{"compound": "CaBi2TiO6", "space_group": "R3", "method": "r2SCAN", "shear modulus [GPa]": 25.3, "Young's modulus [GPa]": 68.9, "Poisson ratio": 0.36, "density [g/cm³]": 7.09, "hydrostatic bulk modulus [GPa]": 74.2, "universal anisotropy index": 3.5}
{"compound": "Bi2FeIrO8", "space_group": "Cmmm, No. 65", "method": "r²SCAN+U", "shear modulus [GPa]": 68.5, "Young's modulus [GPa]": 178, "Poisson ratio": 0.30, "density [g/cm³]": 8.65, "hydrostatic bulk modulus [GPa]": 141, "universal anisotropy index": 2.1}
{"compound": "jimboite (Mn3(BO3)2)", "lab value": "density = 4.09 g/cm³ (jimboite, calculated from X-ray cell)", "method": "r²SCAN+U", "shear modulus [GPa]": 53.6, "Young's modulus [GPa]": 142, "Poisson ratio": 0.32, "density [g/cm³]": 4.07, "hydrostatic bulk modulus [GPa]": 132, "universal anisotropy index": 0.33}
{"compound": "Cs2BaP2O6", "space_group": "R-3m, No. 166", "method": "r2SCAN", "shear modulus [GPa]": 20.4, "Young's modulus [GPa]": 54.7, "Poisson ratio": 0.34, "density [g/cm³]": 4.41, "hydrostatic bulk modulus [GPa]": 55.9, "universal anisotropy index": 1.5}
{"compound": "TmMnO3", "space_group": "P63cm", "method": "r²SCAN+U", "shear modulus [GPa]": 81.5, "Young's modulus [GPa]": 212, "Poisson ratio": 0.30, "density [g/cm³]": 7.53, "hydrostatic bulk modulus [GPa]": 174, "universal anisotropy index": 0.41}
{"compound": "Sc2NiAl4Ge2", "space_group": "I4/mmm, No. 139", "method": "r2SCAN", "shear modulus [GPa]": 66.0, "Young's modulus [GPa]": 164, "Poisson ratio": 0.24, "density [g/cm³]": 4.40, "hydrostatic bulk modulus [GPa]": 104, "universal anisotropy index": 0.07}
{"compound": "MnFeB2", "space_group": "P21/m, No. 11", "method": "r2SCAN", "shear modulus [GPa]": 183, "Young's modulus [GPa]": 437, "Poisson ratio": 0.19, "density [g/cm³]": 6.67, "hydrostatic bulk modulus [GPa]": 234, "universal anisotropy index": 0.13}
{"compound": "BaMnSnSe4", "space_group": "Fdd2, No. 43", "lab value": "density = 4.887 g/cm³ (orthorhombic, calculated from X-ray cell)", "method": "r²SCAN+rVV10", "shear modulus [GPa]": 15.0, "Young's modulus [GPa]": 39.0, "Poisson ratio": 0.30, "density [g/cm³]": 4.88, "hydrostatic bulk modulus [GPa]": 31.9, "universal anisotropy index": 0.29}
{"compound": "Ca2Pd2Bi", "space_group": "Immm, No. 71", "method": "r2SCAN", "shear modulus [GPa]": 21.1, "Young's modulus [GPa]": 57.3, "Poisson ratio": 0.36, "density [g/cm³]": 7.09, "hydrostatic bulk modulus [GPa]": 64.3, "universal anisotropy index": 2.0}
{"compound": "Sc12ZnIn3", "space_group": "P4/mmm, No. 123", "method": "r2SCAN", "shear modulus [GPa]": 40.7, "Young's modulus [GPa]": 101, "Poisson ratio": 0.24, "density [g/cm³]": 4.34, "hydrostatic bulk modulus [GPa]": 64.0, "universal anisotropy index": 0.17}
{"compound": "C6H4Ag2N4", "space_group": "P21/c, No. 14", "method": "r²SCAN+rVV10", "shear modulus [GPa]": 20.2, "Young's modulus [GPa]": 52.8, "Poisson ratio": 0.30, "density [g/cm³]": 3.33, "hydrostatic bulk modulus [GPa]": 19.6, "universal anisotropy index": 26}
{"compound": "Sc2Ag2In", "space_group": "P4/mbm, No. 127", "method": "r2SCAN", "shear modulus [GPa]": 38.0, "Young's modulus [GPa]": 99.3, "Poisson ratio": 0.31, "density [g/cm³]": 6.79, "hydrostatic bulk modulus [GPa]": 84.6, "universal anisotropy index": 0.52}